SrMgIr2Si (P4/nmm) by PBEsol with spin–orbit coupling => critical temperature T_c (Coulomb pseudopotential μ* = 0.10) 0.00 K, critical temperature T_c (Coulomb pseudopotential μ* = 0.16) 0.00 K
HfTi3N4 (Cmmm) by r2SCAN meta-GGA => critical temperature T_c (Coulomb pseudopotential μ* = 0.10) 16 K, critical temperature T_c (Coulomb pseudopotential μ* = 0.16) 9.4 K